Computed values

Q: What does MACE-MPA-0 (machine-learned potential) give for the (101) surface of tetragonal Ti₃IrCo₂ (P4/mmm, #123) (slab thickness = 8.4 Å)?
A: The surface energy is 2.22 J/m2.

Task: estimate the WC result for a neutral indium antisite on the phosphorus site (In_P) (site 1 of 4) in monoclinic InAl₃P₄ (Pm, #6) (supercell of 32 atoms).
Answer: net spin moment of the cell 1.96 μB and largest spin moment on one atom 0.534 μB

Q: What does DFT (LDA) give for orthorhombic LiFeN (Pmn2₁, #31) (remark: doubtful: it includes the strain energy of another functional's geometry)?
A: The formation energy is -0.78 eV/atom.

Task: estimate the HISS result for the (100) surface of Cd4MnS4Se (I-4) (4.6 Å film).
Answer: ionization potential 6.91 eV

Task: estimate the DFT-PBEsol result for BeMg2ZnS4 (C2) (remark: doubtful: it relaxed to a cell whose proportions differ from the given one's by over 8%).
Answer: volume 19.3 Å³/atom

Task: estimate the WC result for tetragonal Ti₂Ag (I4/mmm, #139).
Answer: density of states within about 0.4 eV of the Fermi level 0.834 states/eV per atom

Q: What does BEEF-vdW give for tetragonal SrAuZnGa₂ (I4̄m2, #119)?
A: The density of states within about 0.4 eV of the Fermi level is 0.434 states/eV per atom.

Q: What does MN15-L give for Ca substituting for In (site 2 of 2) in InSb-IV (Cmcm) (8.33% Ca)?
A: The density of states within about 0.4 eV of the Fermi level is 0.361 states/eV per atom.

Q: What does GW (G₀W₀@r2SCAN) give for Y2VO5 (C2/c)?
A: The theoretical gap between filled and empty levels is 2.462 eV.

Task: estimate the SevenNet-0 (machine-learned potential) result for a neutral lanthanum antisite on the barium site (La_Ba) in tetragonal BaLaO (P4/nmm, #129) (24-atom supercell, referenced to the pure elements).
Answer: formation energy 0.55 eV

Task: estimate the r2SCAN+D3(BJ)-ATM result for a two-dimensional (2D) nanosheet of orthorhombic scandium oxybromide (Pmmn, #59) (3L).
Answer: electron affinity 3.87 eV

Task: estimate the DFT-r2SCAN result for MgZr2N3 (Pnma).
Answer: lattice constant a 6.403 Å, lattice constant b 4.520 Å, lattice constant c 9.594 Å, density 5.951 g/cm³, mean distance to the nearest neighbour 2.239 Å and shortest distance between two atoms 2.230 Å

Task: estimate the rMS-RPBEl result for the (001) surface of Nb2Ni7 (C2/m) (11.7 Å film).
Answer: theoretical band gap 0.00 eV

Q: What does r2SCAN+SOC give for a potassium dopant on a lanthanum site (K_La) (15-fold site) in orthorhombic La₃Cu (Pnma, #62) (site fraction 1/24) (remark: doubtful: it includes the strain energy of another functional's geometry)?
A: The substitution energy is 1.45 eV.

Q: What does LMBJ give for a rhodium dopant on a tin site (Rh_Sn) in rocksalt tin(II) telluride (site fraction 1/16)?
A: The largest spin moment on one atom is 0.586 μB.

Q: What does DFT-HSE06 give for tetragonal PdNi₄ (I4/m, #87)?
A: The theoretical band gap is 0.00 eV.